| compound | space group | functional | energy separation between the two highest valence bands [eV] |
|---|---|---|---|
| Ba8RhAs3Cl4 | R-3m | r2SCAN+rVV10 | 0.00 |
| K2HoBiS4 | P2/m | r2SCAN+rVV10 | 0.53 |
| C11H12O5N2 | P1 | r2SCAN+rVV10 | 0.20 |
| Li6TlNbO6 | R-3m | r2SCAN | 0.18 |
| Sr3GaSb3 | Cmce | r2SCAN+rVV10 | 0.00 |
| C3H6S4 | P21/c | r2SCAN+rVV10 | 0.00 |
| CaAgVO4 | P21/m | r2SCAN | 0.00 |
| ordered K0.5Li0.5BeCl3 | R-3 | r2SCAN+rVV10 | 0.00 |